[r2SCAN meta-GGA] diamond cubic Si, carbon–oxygen defect pair (C(Si)–O(i)), charge 0, Cs symmetry, local vibrational mode: the 2nd highest of 5: harmonic wavenumber = 687 cm-1, harmonic wavenumber (64-site cell, one k-point) = 684 cm-1, harmonic wavenumber (¹³C in place of ¹²C at the defect's C) = 669 cm-1, harmonic wavenumber (³⁰Si in place of ²⁸Si at a Si 1.61 Å from the defect's O) = 684 cm-1
[ωB97M-V//ωB97X-D3(BJ)] gas-phase dissociation BCl2(Me-amd)⁻ → BCl(Me-amd)⁻ + Cl, Me-amd: N,N'-dimethylacetamidinato (remark: not checked against measurements): dissociation energy at 0 K = 4.08 eV